Within LAK, MgPd5Se (space group P4/mmm) is found to have a N(E) within ~0.2 eV of EF of 0.360 states/eV per atom. Within PBEsol, La₂Cr₂O₃Te₂ (space group No. 139) (remark: not the ground state) is found to have a polycrystalline transverse sound velocity of 2.221 km s⁻¹ and a Debye temperature from elastic wave velocities of 279.1 K. InAl₅AsSb₅ (space group No. 156) was studied in MS1, where its hole eff. mass (directional harmonic avg.) equals 0.184 m₀. Within HSE06, the vanadium indium oxide VInO₂ (space group No. 166) (remark: doubtful: the cells may be in different spin or electronic states, so their differences needn't come from the stated change) is found to have an average volume per atom of 12.9 Å³ per atom. Within r2SCAN, the indium aluminum nitride InAl₃N₄ (space group No. 156) (remark: without LO-TO splitting) is found to have an ω_max(Γ) of 836 cm⁻¹. Within LDA, Al5Bi2AsSe3 (space group Pmm2) is found to have an average volume per atom of 26.9 Å³ per atom. the manganese iron silicide MnFeSi₈ (space group No. 65) was studied in AM05, where its net magnetic moment μ equals 0.00 μ_B/atom. Mo₆As₅P (space group No. 189) was studied in WC, where its N(E) within ~0.4 eV of EF equals 0.465 states/eV per atom. intermetallic YZn₃Co₂ (space group No. 65) was studied in LDA (remark: doubtful: it includes the strain energy of another functional's geometry), where its E_f equals -0.21 eV atom⁻¹. Within HSE06, CoPd3Ni4 (space group P4/mmm) (remark: doubtful: the cell isn't fully relaxed) is found to have a net magnetic moment μ of 0.93 μ_B/atom. Within MACE-MPA-0 (machine-learned potential), HfZrAu2Al2 (space group Amm2) (remark: doubtful: it relaxed to a cell whose proportions differ from the given one's by over 8%) is found to have an average volume per atom of 18.5 Å³ per atom. Sr₃Se₂Te (space group No. 164) was studied in LDA, where its lowest optical phonon frequency at Γ (imaginary shown as negative) equals 75.06 cm⁻¹. the magnesium cadmium zinc selenide MgCdZn₃Se₅ (space group No. 44) was studied in PBEsol, where its calculated lowest direct band-gap energy E_dir equals 1.163 eV. Within HSE06, the calcium magnesium arsenide CaMg₅As₄ (space group No. 164) is found to have a calculated lowest direct band-gap energy E_dir of 2.004 eV. Within B1WC, the beryllium carbide BeC₂ (space group No. 136) is found to have a calculated bandgap energy of 2.69 eV. the gold cadmium iodide Au₂CdI₄ (space group No. 111) (on the lattice of Ag2CdI4) was studied in HSE06, where its calculated lowest direct band-gap energy E_dir equals 1.863 eV. Within LDA, AgGaSeTe (space group No. 24) (on the lattice of AgInSeTe) is found to have a calculated bandgap energy of 0.00 eV. the sodium yttrium bismuth telluride Na₂YBiTe₄ (space group No. 10) (+2% biaxial strain in the (100) plane) was studied in r2SCAN, where its distance from sodium to the furthest atom in its first coordination sphere equals 3.346 angstrom and its (100) out-of-plane strain equals -1.535 %. intermetallic Mo₄Ni₃ (space group No. 191) was studied in PBEsol, where its C33 equals 548.9 GPa, its C44 equals 95.70 GPa, its Poisson's ratio (Hill) equals 0.330, its longitudinal wave speed cL in a polycrystal equals 6.358 km s⁻¹, its polycrystalline transverse sound velocity equals 3.205 km s⁻¹ and its Debye temperature from elastic wave velocities equals 454.1 K. intermetallic Y₂TiIn₂ (space group No. 71) was studied in PBEsol, where its E_f equals -0.29 eV atom⁻¹. Within r2SCAN+D3(BJ), delta-GaSe (space group No. 186) (+2% uniaxial strain along [11-20]) is found to have a unit cell dimension a of 3.760 angstrom, a unit-cell edge length c of 32.04 angstrom, a mass density of 4.974 g/cc, an average nearest-neighbor distance ⟨dNN⟩ of 2.443 angstrom, a shortest Ga nearest-neighbour distance of 2.431 angstrom and a distance from gallium to the furthest atom in its first coordination sphere of 2.470 angstrom. In experiments on unstrained GaSe (phase not stated), the density is 5.03 g/cm³ (298 K). In experiments on unstrained GaSe (δ, P63mc), a = 3.755, c = 31.99 Å (single crystal, X-ray diffraction). the cadmium mercury zinc sulfide Cd₂HgZnS₄ (space group No. 160) (+3% uniaxial strain along [1-100], other dimensions held) was studied in HSE06, where its lowest optical phonon frequency at Γ (imaginary shown as negative) equals 30.00 cm⁻¹. Within HSE06, intermetallic TiAgAl₂ (space group No. 99) is found to have a N(E) within ~0.2 eV of EF of 0.381 states/eV per atom and a ⟨vF⟩ of 5.530 10⁵ m/s. SrCaAg₂Zn₂Si₄ (space group No. 21) was studied in PBEsol, where its E_f equals -0.36 eV atom⁻¹. B2 NiMn (space group Pm-3m) (+1.5% uniaxial strain along [001]) was studied in HSE06, where its N(E) within ~0.2 eV of EF equals 0.133 states/eV per atom, its spin polarization near EF equals 100 %, its maximum spin magnetic moment on a single atom equals 4.076 μ_B, its strain energy equals 0.708 meV atom⁻¹ and its σ (uniaxial, tension positive) equals 1.716 GPa. SnGeBi₂S₅ (space group No. 160) was studied in HSE06, where its calculated lowest direct band-gap energy E_dir equals 0.190 eV. the zinc tin chloride ZnSnCl₆ (space group No. 148) was studied in PBEsol (remark: without LO-TO splitting), where its ω_max(Γ) equals 302 cm⁻¹. niningerite (MgS) was studied in v2-sregTM, where its calculated lowest direct band-gap energy E_dir equals 4.342 eV. Within WC, Au5InGe (space group P4/mmm) (remark: doubtful: it includes the strain energy of another functional's geometry) is found to have an E_f of 0.00 eV atom⁻¹. Within r2SCAN, intermetallic NbTaV (space group No. 74) (+1.5% shear strain between [100] and [001]) is found to have a N(E) within ~0.2 eV of EF of 1.256 states/eV per atom, a strain energy of 0.534 meV atom⁻¹ and a shearing stress of 0.668 GPa. Within rVV10, InSiTe₂S (space group No. 5) (at 2 GPa) (remark: without LO-TO splitting) is found to have an ω_max(Γ) of 507 cm⁻¹. intermetallic TaAl₂ (space group No. 63) was studied in PBEsol (remark: doubtful), where its free-carrier plasma energy averaged over all directions equals 4.324 eV and its orientation-averaged ρλ product equals 17.17 10⁻¹⁶ Ω m².